First-principles data

Crystal; System; Functional; Remark; 0 K thermochemical threshold energy [eV]
gas-phase ion-pair formation e⁻ + Hf(tBu)Cl3 → HfCl3⁻ + tBu⁺ + e⁻; -; B2GP-PLYP-D3(BJ)//ωB97X-D3(BJ); not checked against measurements; 8.45
the gas-phase dissociative electron attachment e⁻ + SiCl2(SMe) → SiCl2⁻ + SMe; -; r²SCAN-D4//ωB97X-D3(BJ); not checked against measurements; 0.80
gas-phase electron-impact dissociative ionization e + HCOCl → ClCO⁺ + H + 2e; -; ωB97M-V//ωB97X-D3(BJ); not checked against measurements; 12.16
reaction SiH₃(CF₃)(g) + e⁻ → SiH₃⁻(g) + CF₃(g); -; PBE0-D3(BJ)//ωB97X-D3(BJ); not checked against measurements; 2.09
the gas-phase ion-pair formation e⁻ + Rh(SiH3)(CO) → Rh(SiH3)⁻ + CO⁺ + e⁻; -; ωB97M-V//ωB97X-D3(BJ); not checked against measurements; 14.75
dissociative electron attachment to gas-phase CrO₂H₂ yielding Cr(O)H₂⁻ + O; -; PBE0-D3(BJ)//ωB97X-D3(BJ); "not checked against measurements; the double hybrid and the other functionals disagree"; 2.40
reaction HfO(OH)(g) + e⁻ → HfO⁺(g) + OH⁻(g) + e⁻; -; PBE0-D3(BJ)//ωB97X-D3(BJ); not checked against measurements; 10.95
fragmentation of gaseous Ge(OH) into Ge⁻ and OH upon electron attachment; -; PBE0-D3(BJ)//ωB97X-D3(BJ); not checked against measurements; 2.83
the gas-phase dissociative ionization e⁻ + GaMe(iPr) → GaMe⁺ + iPr + 2 e⁻; -; ωB97M-V//ωB97X-D3(BJ); not checked against measurements; 8.78
the gas-phase dissociative ionization e⁻ + C2F2 → C2F + F⁺ + 2 e⁻; parent molecule: difluoroacetylene; CCSD(T)//ωB97X-D3(BJ); -; 22.68
gas-phase dissociative electron attachment e⁻ + SMe → CH3 + S⁻; parent molecule: methanethiyl radical; B2GP-PLYP-D3(BJ)//ωB97X-D3(BJ); not checked against measurements; 1.00
the gas-phase dissociative electron attachment e⁻ + NMe2Pr → (CH3)2NCH2CH2⁻ + CH3; parent molecule: N,N-dimethylpropylamine; CCSD(T)//ωB97X-D3(BJ); not checked against measurements; 3.51